Computed values

crystal; symmetry; case; theory; remark; highest phonon wavenumber at q = 0 (without LO–TO splitting) [cm^-1]
trigonal intermetallic Fe5Pd; P-3m1, trigonal; -; PET-OMat-S (machine-learned potential); without LO-TO splitting; 264
tetragonal GeNi9Sb2; P4/mmm, tetragonal; -; HSE06 hybrid DFT; without LO-TO splitting; 277
trigonal AlIn2N2P; P3m1, trigonal; -; MACE-MPA-0 (machine-learned potential); without LO-TO splitting; 635
Sc3InGaN5; Imm2; -; MACE-MPA-0 (machine-learned potential); without LO-TO splitting; 598
rhombohedral O6Pb2SbTa; R-3, rhombohedral; under 6 GPa; GGA-PBEsol; without LO-TO splitting; 762
tetragonal intermetallic MoRu2Ni; P4/mmm, tetragonal; -; BEEF-vdW; without LO-TO splitting; 215
rhombohedral ordered Hg0.5Mg0.5Se0.5Te0.5; R3m, rhombohedral; -; r2SCAN meta-GGA; without LO-TO splitting; 288
Ta2Mo9; C2/m; -; EAM (force field); without LO-TO splitting; 258
cubic trichromium silicide (Cr3Si); Fm-3m, cubic; -; MACE-MPA-0 (machine-learned potential); without LO-TO splitting; 301
orthorhombic intermetallic CuSnBi; Fddd, orthorhombic; -; PET-OMat-S (machine-learned potential); without LO-TO splitting; 105
monoclinic ordered HgTl2Se0.5S0.5; P2/m, monoclinic; -; r2SCAN meta-GGA; without LO-TO splitting; 160
rhombohedral intermetallic CoNi3Ag4; R3m, rhombohedral; -; EAM (force field); without LO-TO splitting; 259
orthorhombic AgAs3Ge2; Imm2, orthorhombic; -; PET-OMat-S (machine-learned potential); without LO-TO splitting; 254
tetragonal intermetallic Sc5Co4In; P4/mmm, tetragonal; -; r2SCAN meta-GGA; without LO-TO splitting; 299
tetragonal rubidium silver niobium oxide Rb2AgNbO4; I-42m, tetragonal; -; r2SCAN meta-GGA; without LO-TO splitting; 803
rhombohedral titanium niobium molybdenum oxide TiNb2MoO6; R3, rhombohedral; -; MACE-MPA-0 (machine-learned potential); "doubtful: it relaxed to a cell whose proportions differ from the given one's by over 8%; without LO-TO splitting"; 619
Ca2PbCl6; P-31m; -; PET-OMat-S+D3(BJ) (machine-learned potential); without LO-TO splitting; 236
monoclinic strontium lanthanum niobium oxide Sr2LaNbO6; C2/m, monoclinic; -; GGA-PBEsol; without LO-TO splitting; 748
cubic intermetallic CoAl2; Fm-3m, cubic; -; PET-OMat-S (machine-learned potential); without LO-TO splitting; 315
TaZr2C; Cmmm; -; GGA-PBEsol; without LO-TO splitting; 698
monoclinic intermetallic AgCuAl4; C2/m, monoclinic; -; PET-OMat-S (machine-learned potential); without LO-TO splitting; 330
orthorhombic ordered Ta0.5Nb0.5As; Imm2, orthorhombic; biaxial ε_∥ = -2.4%, (001) plane; vdW-DF2; without LO-TO splitting; 246
orthorhombic ordered Ta0.5Nb0.5W; Pmmm, orthorhombic; -; GGA-PBEsol; without LO-TO splitting; 255
tetragonal hafnium germanate (HfGeO4); I-4m2, tetragonal; -; SevenNet-l3i5+D3(BJ) (machine-learned potential); without LO-TO splitting; 716
monoclinic lead hafnium zirconium oxide Pb2Hf2ZrO8; C2/m, monoclinic; -; MACE-MPA-0 (machine-learned potential); without LO-TO splitting; 599
monoclinic zinc mercury sulfide ZnHg2S3; Cc, monoclinic; -; Stillinger-Weber (force field); without LO-TO splitting; 434
tetragonal scandium titanium niobium germanide Sc2TiNbGe2; P-4m2, tetragonal; -; PET-OMAD-S (machine-learned potential); without LO-TO splitting; 282
Fr3RbAg4; Pmmm; -; PET-MAD-S 1.6 (machine-learned potential); without LO-TO splitting; 68
hexagonal intermetallic MnAl6Ga2; P-62m, hexagonal; -; DFT-LDA; without LO-TO splitting; 333
orthorhombic intermetallic PtRh3Al; Imm2, orthorhombic; -; GGA-PBEsol; without LO-TO splitting; 274
monoclinic AlLa4SbSe2; P2/m, monoclinic; -; r2SCAN meta-GGA; without LO-TO splitting; 239
orthorhombic B2NP; Pmma, orthorhombic; -; rev-vdW-DF2; without LO-TO splitting; 1232